InGaZnO4 (R3m) with Pb on 25% of the Ga sites (3.1×10²¹ cm⁻³) (crystal with Ga and Zn in separate layers, periodic array of neutral dopants, at the undoped r2SCAN lattice, no spin-orbit coupling) was studied in TASK on r2SCAN geometries (remark: not checked against measurements; its carriers are neither clearly free nor bound), where its theoretical mean energy of the majority-spin Pb s level in the gap (above the valence band edge) equals 1.98 eV, its theoretical bottom of the majority-spin Pb s level in the gap (above the valence band edge) equals 1.36 eV, its theoretical top of the majority-spin Pb s level in the gap (above the valence band edge) equals 2.24 eV, its filling of the majority-spin Pb s level in the gap equals 86 % and its share on Pb of the majority-spin Pb s level in the gap equals 36 %.